Relaxed structures from a DFT study of these cases:
- HfCl4 adsorbed on a full inhibitor layer of trimethoxy(propyl)silane (bound by Si(nPr)(OMe)3 + H* → SiC5H13O2* + CH4O; 2.0 per nm²) on amorphous WO3 with 4.1 OH per nm² (a model of tungsten's native oxide)
- the reaction O-H* + HfCl4 → O-HfCl3* + HCl at a full inhibitor layer of trimethoxy(propyl)silane (bound by Si(nPr)(OMe)3 + H* → SiC5H13O2* + CH4O; 2.0 per nm²) on amorphous WO3 with 4.1 OH per nm² (a model of tungsten's native oxide)
- the reaction O-[C5H13O2Si]* + HfCl4 → O-HfCl3* + [C5H13O2Si]Cl at a full inhibitor layer of trimethoxy(propyl)silane (bound by Si(nPr)(OMe)3 + H* → SiC5H13O2* + CH4O; 2.0 per nm²) on amorphous WO3 with 4.1 OH per nm² (a model of tungsten's native oxide)
- HfCl4 adsorbed on a full inhibitor layer of trimethoxy(propyl)silane (bound by Si(nPr)(OMe)3 + H* → SiC5H13O2* + CH4O; 2.0 per nm²), less one molecule per cell, on amorphous WO3 with 4.1 OH per nm² (a model of tungsten's native oxide)
- the reaction O-H* + HfCl4 → O-HfCl3* + HCl at a full inhibitor layer of trimethoxy(propyl)silane (bound by Si(nPr)(OMe)3 + H* → SiC5H13O2* + CH4O; 2.0 per nm²), less one molecule per cell, on amorphous WO3 with 4.1 OH per nm² (a model of tungsten's native oxide)
- the reaction O-[C5H13O2Si]* + HfCl4 → O-HfCl3* + [C5H13O2Si]Cl at a full inhibitor layer of trimethoxy(propyl)silane (bound by Si(nPr)(OMe)3 + H* → SiC5H13O2* + CH4O; 2.0 per nm²), less one molecule per cell, on amorphous WO3 with 4.1 OH per nm² (a model of tungsten's native oxide)

They can include metastable forms and reference structures, such as a clean host or a free molecule. Learned potentials proposed many of the starting structures, and made any amorphous part.

A slab (C10Cl4H30HfO79Si2W24), relaxed in r2SCAN+rVV10 with the first 41 atoms held:
150
Lattice="13 0 0 -6.5 11.2583 0 0 0 30" pbc="T T F"
O 9.265 6.312 6
O 4.03 7.802 6.834
O 5.083 1.396 6.901
O 6.802 7.093 6.995
W 8.525 6.497 7.505
O 9.619 2.319 7.848
W 5.19 7.299 7.954
O -4.59 11.031 8.09
O 8.461 4.839 8.161
O -3.351 7.589 8.39
W 5.209 1.922 8.495
O -0.436 8.037 8.541
O 4.078 3.421 8.591
O 6.772 2.964 8.651
O 0 2.267 8.779
O 4.562 5.848 8.786
O 1.914 5.646 9.039
W 8.707 3.062 9.056
O 5.324 8.605 9.173
O 6.236 0.538 9.312
O -2.498 9.727 9.434
O 3.776 1.086 9.534
O 7.17 6.813 9.628
W -1.751 8.041 9.59
W 3.143 4.679 9.686
W -3.952 10.958 9.659
O -5.116 9.355 10.006
O -2.032 6.262 10.066
O 8.383 1.628 10.191
O 9.856 3.882 10.182
O 2.038 3.284 10.321
W 0.402 2.379 10.408
O 1.269 0.734 10.642
W 6.707 8.163 10.662
O -0.513 4.042 10.75
W 7.045 0.512 11.014
O 11.819 1.503 11.228
O 2.555 7.682 11.188
O 1.342 10.29 11.179
O 3.686 5.254 11.291
O -0.996 8.367 11.286
O 5.666 9.83 11.301
W -1.931 4.95 11.438
O 5.264 7.301 11.63
O 5.385 0.171 11.756
O -3.489 10.355 11.776
O 9.24 5.734 11.964
O 7.742 7.887 12.192
W 5.107 11.234 12.204
O -1.001 6.1 12.435
W 3.577 7.043 12.375
O 3.232 1.641 12.584
O 7.28 1.636 12.555
O 3.446 10.998 12.723
O 0.596 2.639 12.753
O 10.574 3.741 12.781
W 3.881 0.116 12.937
W -0.684 8.199 13.174
W 8.79 6.791 13.334
O -2.705 7.725 13.309
O 1.031 8.799 13.291
O 2.278 6.103 13.506
O 3.618 8.479 13.552
O 6.102 11.216 13.647
O -1.356 9.71 13.73
O 4.586 5.824 13.997
O 7.213 5.912 13.965
O 5.286 0.965 14.227
O 6.167 3.487 14.333
O 2.588 3.559 14.26
W 6.813 1.866 14.379
W 0.76 3.137 14.423
W 2.424 9.808 14.396
O 7.933 0.024 14.482
O 9.678 5.454 14.526
O -3.701 10.889 14.527
O 8.693 2.846 14.629
O -0.728 4.179 14.6
W 10.246 3.702 14.689
O 11.055 1.87 14.766
H -0.735 6.277 14.844
O -0.519 7.221 14.759
O 8.291 8.145 14.88
W 2.998 5.264 15.05
W 6.031 5.526 15.34
O 3.979 10.531 15.318
O 0.55 1.688 15.447
W -4.628 9.762 15.615
W 11.827 0.479 15.689
O 1.877 8.974 15.8
O 1.335 4.518 15.93
H 3.54 1.921 16.126
O 4.405 4.645 16.053
O 5.96 7.016 16.145
H 2.238 7.553 16.133
O 6.719 10.393 16.062
O 2.727 6.678 16.16
H -1.353 10.763 16.185
O 6.892 1.702 16.293
H 0.595 5 16.411
H 7.396 3.715 16.473
O 10.499 3.932 16.525
O 7.167 4.653 16.553
H 0.205 10.019 16.673
H 9.076 6.382 16.993
C -0.79 10.307 16.997
O -3.748 9.615 17.063
C 3.514 1.992 17.217
O -0.614 5.628 17.169
O 11.505 0.924 17.292
H 0.041 7.58 17.363
H -1.34 9.445 17.367
H 2.757 2.72 17.508
H 3.254 1.023 17.652
O 4.766 2.444 17.718
Si -2.062 5.011 17.715
Si 6.152 1.637 17.761
C -3.344 6.316 17.92
C 0.014 6.67 17.957
H -2.834 7.281 18.02
O 5.825 0.007 18.089
H 9.22 2.339 18.104
H 1.033 6.364 18.196
H 7.067 7.284 18.325
H 8.738 0.687 18.395
C 8.742 1.688 18.841
H -0.582 2.586 18.787
H -0.529 6.848 18.885
H 8.2 5.157 19.014
C 7.301 2.172 19.087
O -1.8 4.245 19.109
C 8.713 6.117 19.115
H 7.259 3.257 19.221
C 7.687 7.236 19.223
H 0.27 4.079 19.275
H 8.181 8.202 19.344
Cl 1.296 9.398 19.325
C -0.633 3.479 19.414
H 10.574 1.301 19.919
H 6.927 1.784 20.047
H 9.302 6.054 20.034
C 9.562 1.65 20.122
H 7.027 7.085 20.079
Hf -0.685 10.442 20.179
Cl 4.117 0.826 20.435
Cl -2.001 8.554 20.43
H -0.698 3.178 20.457
H 9.622 2.641 20.576
H 9.111 0.968 20.845
Cl 0.28 10.904 22.237

A slab (C10Cl4H30HfO79Si2W24), relaxed in r2SCAN+rVV10 with the first 41 atoms held:
150
Lattice="13 0 0 -6.5 11.2583 0 0 0 30" pbc="T T F"
O 9.265 6.312 6
O 4.03 7.802 6.834
O 5.083 1.396 6.901
O 6.802 7.093 6.995
W 8.525 6.497 7.505
O 9.619 2.319 7.848
W 5.19 7.299 7.954
O -4.59 11.031 8.09
O 8.461 4.839 8.161
O -3.351 7.589 8.39
W 5.209 1.922 8.495
O -0.436 8.037 8.541
O 4.078 3.421 8.591
O 6.772 2.964 8.651
O 0 2.267 8.779
O 4.562 5.848 8.786
O 1.914 5.646 9.039
W 8.707 3.062 9.056
O 5.324 8.605 9.173
O 6.236 0.538 9.312
O -2.498 9.727 9.434
O 3.776 1.086 9.534
O 7.17 6.813 9.628
W -1.751 8.041 9.59
W 3.143 4.679 9.686
W -3.952 10.958 9.659
O -5.116 9.355 10.006
O -2.032 6.262 10.066
O 8.383 1.628 10.191
O 9.856 3.882 10.182
O 2.038 3.284 10.321
W 0.402 2.379 10.408
O 1.269 0.734 10.642
W 6.707 8.163 10.662
O -0.513 4.042 10.75
W 7.045 0.512 11.014
O 11.819 1.503 11.228
O 2.555 7.682 11.188
O 1.342 10.29 11.179
O 3.686 5.254 11.291
O -0.996 8.367 11.286
O 5.657 9.827 11.292
W -1.928 4.945 11.439
O 5.266 7.296 11.632
O 5.373 0.182 11.732
O -3.492 10.362 11.764
O 9.23 5.748 11.969
O 7.741 7.906 12.208
W 5.092 11.229 12.196
O -1.006 6.1 12.442
W 3.574 7.043 12.378
O 3.224 1.663 12.544
O 7.28 1.614 12.558
O 0.605 2.674 12.735
O 3.433 10.994 12.724
O 10.561 3.743 12.77
W 3.881 0.144 12.909
W -0.686 8.202 13.173
W 8.793 6.801 13.333
O -2.702 7.733 13.327
O 1.031 8.795 13.296
O 2.293 6.088 13.518
O 3.612 8.478 13.546
O 6.087 11.204 13.636
O -1.358 9.725 13.691
O 4.593 5.833 14.028
O 7.224 5.958 13.998
O 5.266 0.97 14.205
O 2.596 3.537 14.298
O 6.145 3.514 14.255
W 6.78 1.897 14.371
W 0.748 3.148 14.414
W 2.413 9.805 14.4
O 7.93 0.025 14.514
O 9.677 5.457 14.534
O -3.729 10.89 14.48
O 8.659 2.857 14.585
O -0.77 4.143 14.604
W 10.217 3.696 14.688
O 10.987 1.834 14.761
O -0.524 7.252 14.779
H -0.839 6.345 14.918
O -4.66 8.209 14.948
W 3.009 5.239 15.064
O 3.985 10.496 15.312
O 0.485 1.689 15.391
W 6.033 5.538 15.356
W 11.812 0.476 15.67
W -4.571 9.823 15.658
O 1.88 8.955 15.803
O 1.293 4.547 15.893
O 6.767 10.406 16.049
H -1.224 10.461 15.954
O 4.415 4.619 16.07
H 2.243 7.513 16.129
O 2.737 6.648 16.193
O 5.972 7.011 16.194
O 6.82 1.808 16.275
H 0.558 5.023 16.375
O 10.455 3.864 16.523
O 7.13 4.599 16.535
H 7.175 3.625 16.565
H 0.335 10.13 16.744
C -0.736 10.231 16.898
O -3.607 9.727 17.113
Cl 2.939 1.553 17.22
O -0.699 5.583 17.218
H 9.009 6.186 17.236
O 11.497 0.901 17.278
H -1.119 9.306 17.321
H 2.262 11.239 17.29
H 0.238 7.396 17.517
O 5.499 0.05 17.847
Si 6.74 1.205 17.822
Si -2.079 4.836 17.792
C -0.032 6.516 18.101
C 8.349 0.4 18.215
C -3.414 6.044 18.158
H 0.069 3.101 18.358
H -2.962 7.017 18.38
H 9.044 1.202 18.495
H 4.594 3.284 18.477
H 0.868 6.05 18.504
H 3.491 9.428 18.505
H 5.984 4.39 18.634
H 6.93 6.761 18.587
O 6.449 2.396 18.842
H -0.683 6.821 18.921
Hf -3.104 11.074 18.868
C 5.526 3.475 19.007
O -1.718 3.946 19.083
H 8.225 4.655 19.116
H 1.076 9.821 19.066
C -0.553 3.13 19.258
C 8.648 5.646 19.306
C 1.834 10.576 19.301
C 3.196 9.908 19.443
H -0.864 2.114 19.491
C 7.534 6.667 19.494
Cl -5.354 10.741 19.462
H 7.946 7.653 19.719
H 3.969 10.639 19.691
Cl -2.124 9.094 19.788
H 0.033 3.532 20.086
H 5.325 3.576 20.07
H 9.23 5.554 20.227
H 3.189 9.146 20.224
H 6.87 6.387 20.315
H 1.526 11.017 20.254
Cl 3.968 1.186 20.664

A slab (C10H30O79Si2W24), relaxed in r2SCAN+rVV10 with the first 41 atoms held:
145
Lattice="13 0 0 -6.5 11.2583 0 0 0 30" pbc="T T F"
O 9.265 6.312 6
O 4.03 7.802 6.834
O 5.083 1.396 6.901
O 6.802 7.093 6.995
W 8.525 6.497 7.505
O 9.619 2.319 7.848
W 5.19 7.299 7.954
O -4.59 11.031 8.09
O 8.461 4.839 8.161
O -3.351 7.589 8.39
W 5.209 1.922 8.495
O -0.436 8.037 8.541
O 4.078 3.421 8.591
O 6.772 2.964 8.651
O 0 2.267 8.779
O 4.562 5.848 8.786
O 1.914 5.646 9.039
W 8.707 3.062 9.056
O 5.324 8.605 9.173
O 6.236 0.538 9.312
O -2.498 9.727 9.434
O 3.776 1.086 9.534
O 7.17 6.813 9.628
W -1.751 8.041 9.59
W 3.143 4.679 9.686
W -3.952 10.958 9.659
O -5.116 9.355 10.006
O -2.032 6.262 10.066
O 8.383 1.628 10.191
O 9.856 3.882 10.182
O 2.038 3.284 10.321
W 0.402 2.379 10.408
O 1.269 0.734 10.642
W 6.707 8.163 10.662
O -0.513 4.042 10.75
W 7.045 0.512 11.014
O 11.819 1.503 11.228
O 2.555 7.682 11.188
O 1.342 10.29 11.179
O 3.686 5.254 11.291
O -0.996 8.367 11.286
O 5.664 9.825 11.301
W -1.929 4.95 11.436
O 5.261 7.299 11.634
O 5.383 0.176 11.759
O -3.487 10.365 11.784
O 9.242 5.728 11.966
O 7.74 7.88 12.192
W 5.096 11.231 12.197
O -0.998 6.103 12.433
W 3.576 7.047 12.378
O 7.286 1.636 12.543
O 3.23 1.645 12.609
O 3.438 10.997 12.718
O 0.59 2.651 12.76
O 10.598 3.742 12.777
W 3.886 0.12 12.952
W -0.689 8.19 13.172
W 8.795 6.79 13.333
O -2.704 7.731 13.296
O 1.035 8.784 13.297
O 2.274 6.099 13.524
O 3.613 8.476 13.555
O 6.089 11.224 13.64
O -1.349 9.706 13.722
O 4.571 5.833 14.018
O 7.225 5.903 13.969
O 5.294 0.965 14.241
O 6.128 3.516 14.263
O 2.578 3.554 14.292
W 6.797 1.909 14.357
W 0.751 3.133 14.434
W 2.393 9.801 14.397
O 7.925 0.023 14.488
O 8.687 2.88 14.53
O 9.698 5.467 14.531
O -3.682 10.873 14.547
O -0.738 4.175 14.626
W 10.238 3.704 14.68
O 11.034 1.866 14.777
H -0.757 6.266 14.823
O -0.532 7.21 14.762
O 8.298 8.13 14.873
W 2.986 5.262 15.065
W 6.028 5.532 15.33
O 3.964 10.524 15.318
O 0.54 1.676 15.439
W -4.63 9.745 15.618
W 11.821 0.466 15.672
O 1.862 8.978 15.816
O 1.319 4.511 15.958
O 6.708 10.37 16.029
O 4.394 4.637 16.065
O 5.971 7.027 16.134
H 2.219 7.541 16.117
O 6.977 1.856 16.241
O 2.7 6.666 16.197
H -1.264 10.323 16.211
H 0.589 4.996 16.426
O 10.433 3.888 16.534
H 7.162 3.644 16.597
O 7.091 4.619 16.554
H 8.984 6.306 17.128
O -3.805 9.568 17.092
H 0.174 9.828 17.122
C -0.84 10.226 17.213
O 11.541 0.902 17.288
O -0.721 5.588 17.254
H 2.371 11.145 17.275
H -0.007 7.513 17.441
Si 6.927 1.228 17.786
Si -2.155 4.909 17.769
H -1.454 9.535 17.788
O 5.65 0.228 17.88
H 4.755 2.983 18.082
C -3.464 6.171 18.066
C -0.112 6.619 18.055
C 8.547 0.443 18.161
H 9.287 1.241 18.286
H -2.994 7.141 18.265
H 0.873 6.281 18.381
H 6.87 6.937 18.431
H -0.133 3.127 18.487
H 3.629 9.462 18.638
O 6.67 2.487 18.775
C 5.42 3.157 18.932
H -0.716 6.851 18.935
H 5.614 4.227 19.009
H 8.116 4.841 19.017
O -1.891 4.077 19.129
C 8.562 5.822 19.201
C 7.465 6.87 19.344
H 1.268 10.023 19.285
C -0.791 3.199 19.359
C 2.066 10.768 19.377
H 7.892 7.859 19.532
C 3.407 10.06 19.527
H -1.17 2.203 19.582
H 4.218 10.781 19.641
H 4.933 2.805 19.843
H 9.12 5.731 20.137
H -0.217 3.572 20.209
H 6.793 6.631 20.171
H 8.34 0.082 20.282
H 3.417 9.395 20.393

A slab (C10H30O79Si2W24), relaxed in r2SCAN+rVV10 with the first 41 atoms held:
145
Lattice="13 0 0 -6.5 11.2583 0 0 0 30" pbc="T T F"
O 9.265 6.312 6
O 4.03 7.802 6.834
O 5.083 1.396 6.901
O 6.802 7.093 6.995
W 8.525 6.497 7.505
O 9.619 2.319 7.848
W 5.19 7.299 7.954
O -4.59 11.031 8.09
O 8.461 4.839 8.161
O -3.351 7.589 8.39
W 5.209 1.922 8.495
O -0.436 8.037 8.541
O 4.078 3.421 8.591
O 6.772 2.964 8.651
O 0 2.267 8.779
O 4.562 5.848 8.786
O 1.914 5.646 9.039
W 8.707 3.062 9.056
O 5.324 8.605 9.173
O 6.236 0.538 9.312
O -2.498 9.727 9.434
O 3.776 1.086 9.534
O 7.17 6.813 9.628
W -1.751 8.041 9.59
W 3.143 4.679 9.686
W -3.952 10.958 9.659
O -5.116 9.355 10.006
O -2.032 6.262 10.066
O 8.383 1.628 10.191
O 9.856 3.882 10.182
O 2.038 3.284 10.321
W 0.402 2.379 10.408
O 1.269 0.734 10.642
W 6.707 8.163 10.662
O -0.513 4.042 10.75
W 7.045 0.512 11.014
O 11.819 1.503 11.228
O 2.555 7.682 11.188
O 1.342 10.29 11.179
O 3.686 5.254 11.291
O -0.996 8.367 11.286
O 5.671 9.824 11.31
W -1.931 4.949 11.435
O 5.258 7.299 11.634
O 5.389 0.166 11.76
O -3.489 10.372 11.782
O 9.234 5.723 11.97
O 7.732 7.874 12.193
W 5.1 11.234 12.202
O -1.002 6.103 12.431
W 3.574 7.048 12.38
O 7.282 1.65 12.534
O 3.247 1.664 12.577
O 3.44 11.007 12.709
O 0.59 2.648 12.782
O 10.601 3.744 12.782
W 3.885 0.136 12.942
W -0.701 8.195 13.176
W 8.788 6.788 13.336
O -2.714 7.73 13.29
O 1.02 8.791 13.291
O 2.288 6.089 13.526
O 3.603 8.482 13.55
O -1.368 9.704 13.736
O 6.081 11.233 13.656
O 7.232 5.911 14.012
O 4.587 5.853 14.057
O 5.293 0.969 14.232
W 6.803 1.908 14.348
O 6.132 3.516 14.271
O 2.582 3.551 14.31
W 2.383 9.804 14.399
O 7.916 0.028 14.472
O 8.686 2.89 14.537
W 0.751 3.138 14.454
O 9.703 5.475 14.53
O -3.713 10.926 14.526
O -0.731 4.193 14.633
W 10.24 3.713 14.683
O 11.029 1.881 14.798
H -0.706 6.234 14.771
O -0.54 7.193 14.754
O -4.709 8.171 14.859
W 2.995 5.264 15.08
O 3.956 10.529 15.31
W 6.037 5.518 15.374
O 0.521 1.687 15.469
W -4.643 9.786 15.598
W 11.797 0.471 15.694
O 1.851 8.968 15.803
O 1.33 4.513 15.975
O 4.394 4.633 16.089
H 2.227 7.557 16.107
O 6.697 10.389 16.052
O 6.975 1.836 16.235
O 2.701 6.674 16.2
O 6.018 6.989 16.221
H -1.294 10.591 16.299
H 7.144 3.575 16.55
O 10.442 3.926 16.535
H 0.614 4.978 16.488
H 4.254 1.91 16.59
O 7.09 4.555 16.573
H -0.409 9.11 16.686
H 8.799 6.224 17.098
O -3.777 9.63 17.054
C -0.77 10.053 17.096
H -2.809 7.264 17.248
O 11.47 0.882 17.308
O -0.639 5.502 17.405
O 0.349 10.788 17.583
Si 6.812 1.144 17.745
C 4.142 1.757 17.668
Si -2.199 5.002 17.737
C -3.348 6.447 17.745
H 3.587 0.832 17.844
H -1.476 9.858 17.906
H 0.943 6.675 18
H 3.58 2.598 18.075
O 5.402 1.706 18.327
C -0.077 6.465 18.318
H -0.654 7.391 18.298
H 9.112 1.207 18.495
H 8.336 2.758 18.742
C 8.184 1.677 18.844
H 7.205 5.946 18.991
H -4.256 7.921 19.012
H -0.23 3.515 19.126
C -3.861 6.908 19.12
H 11.482 2.298 19.238
O -2.182 4.261 19.176
H -0.064 6.065 19.335
C -1.208 3.29 19.563
C 8.054 5.995 19.676
H 8.429 4.98 19.82
H -3.032 6.974 19.833
C 7.926 1.324 20.317
H 7.742 0.249 20.407
H 7.01 1.82 20.648
H -1.128 3.312 20.649
H 7.693 6.358 20.64
H 9.994 1.187 20.947
H 9.287 2.791 21.145
C 9.083 1.72 21.224
H 8.865 1.492 22.269
